{"compound": "(104) Bi3HgLi4 surface", "space_group": "P4/mmm, #123", "method": "r²SCAN+rVV10", "surface energy [J/m²]": 0.5}
{"compound": "(001) Sn2InBr5 surface", "space_group": "I4/mcm, #140", "method": "r²SCAN+rVV10", "remark": "may be polar", "surface energy [J/m²]": 0.4}
{"compound": "(010) CsGeB3O7 surface", "space_group": "Pna21, #33", "method": "r2SCAN", "surface energy [J/m²]": 0.5}
{"compound": "(100) ThCu2Ba2S5 surface", "space_group": "C2/m, #12", "method": "r2SCAN", "surface energy [J/m²]": 0.5}
{"compound": "PdIn6Sn2", "space_group": "Amm2", "system": "(102) surface", "method": "r²SCAN+rVV10", "surface energy [J/m²]": 0.7}
{"compound": "(100) SnHfO4 surface", "space_group": "Pmma, #51", "method": "r2SCAN", "surface energy [J/m²]": 1.2}
{"compound": "(20-1) Tb14Pb3Se24 surface", "space_group": "C2, #5", "method": "r²SCAN+rVV10", "surface energy [J/m²]": 0.7}
{"compound": "(010) InMgDy3 surface", "space_group": "Cmcm, #63", "method": "r2SCAN", "surface energy [J/m²]": 1.2}